Simulation summary

InAl2As2Sb [Imm2], uniaxial strain ε = +1.6% along [010]; DFT (LDA); V/N 26.0 Å³ per atom